Q: What does DFT-PBEsol give for Na2NiBeGa4As3 [R3m]?
A: The intrinsic resistivity at 300 K is 26.7 μΩ cm.

Q: What does DFT-r2SCAN give for the cesium holmium telluride CsHo2Te3 [P-6m2] (remark: 4f moments left out; the magnetic order is undecided)?
A: The maximum local magnetic moment is 0.06 μB, the saturation magnetisation μ_0M_s is 0.01 T, the absolute value of the spin polarization at E_F is 19 % and the energetic preference for ferromagnetism over the lowest-lying alternative ordering is 0.0 meV per magnetic atom.

Q: What does DFT-r2SCAN give for TaMoNiBe3 intermetallic [R3m]?
A: The calculated VBM–CBM gap is 0.00 eV.

Q: What does PBEsol, with the gap widened to HSE06's give for the potassium rhodium telluride KRhTe2 [R-3m] (carriers: electrons)?
A: The ε_∞ (scissor-corrected to the HSE06 gap) is 13.3 and the ε_static (E_g widened to the HSE06 value) is 15.4.

Task: estimate the DFT-r2SCAN result for IrTeSe [Pnma] (temperature: 300).
Answer: phonon thermal conductivity along the c axis at 300 K from r2SCAN Boltzmann transport calculations 10.61 W m⁻¹ K⁻¹

Q: What does r2SCAN+rVV10 give for Hg3SbO2F6 [R-3m]?
A: The density is 7.60 g/cm^3, the energy above the convex hull of competing phases is 105 meV atom⁻¹, the crystal binding energy relative to isolated atoms is 2.93 eV/atom and the total DOS at the Fermi energy is 0.10 per eV per atom.

Q: What does r2SCAN+rVV10 give for the Cs3NaCuSiAs3 (20-21) surface [P-6]?
A: The surface energy per unit area is 0.46 J m-2.

Q: What does DFT-PBEsol give for PdAuTlPb [P3m1]?
A: The total magnetic moment per atom is 0.00 μ_B/atom.

Task: estimate the anisotropic Eliashberg theory in r2SCAN result for Y3InO [Pm-3m] (spin-orbit: if heavy).
Answer: anisotropic Eliashberg T_c (r2SCAN, with any spin-orbit correction) 0.7 K

Task: estimate the DFT-HSE06 result for the copper cadmium platinum oxide CuCdPt2O6 [Cmmm] (temperature: 300) (remark: without scattering by spins, k-mesh untested).
Answer: κ_ph at 300 K along the most thermally conductive direction, from the BTE at the HSE06 level 53.93 W m⁻¹ K⁻¹, orientation-averaged phonon thermal conductivity at 300 K excluding phonon-isotope scattering (BTE with the HSE06 hybrid functional) 35.67 W m⁻¹ K⁻¹, BTE-calculated a-axis lattice thermal conductivity κ_L at T = 300 K at the HSE06 level 28.35 W m⁻¹ K⁻¹, BTE-calculated LTC along the b axis at 300 K using HSE06 21.80 W m⁻¹ K⁻¹ and BTE-predicted c-direction phonon thermal conductivity κ_ph at 300 K in HSE06 53.93 W m⁻¹ K⁻¹

Q: What does DFT-r2SCAN give for the strontium vanadium molybdenum oxide Sr6V5MoO18 [P-3m1]?
A: The calculated VBM–CBM gap is 0.00 eV.

Task: estimate the DFT-r2SCAN result for the sodium nickel aluminum arsenide NaNiAl4As2 [R-3m].
Answer: shear modulus of elasticity 41 GPa and modulus of elasticity in tension 100 GPa

Task: estimate the r2SCAN+rVV10 result for the lanthanum bismuth selenide LaBi6Se2 [P-3m1].
Answer: total magnetic moment per atom 0.00 μ_B/atom

Q: What does r2SCAN+U give for the rubidium lead titanium oxide Rb4PbTiO6 [C2/m]?
A: The density is 5.05 g/cm^3.

Q: What does r2SCAN, of the electrons alone, at long wavelengths give for BiAsO3 [Pnn2]?
A: The birefringence is 0.113 and the optical index n is 2.173.

Task: estimate the DFT-r2SCAN result for ZnAu2SiTe4 [I-4].
Answer: total magnetic moment per atom 0.00 μ_B/atom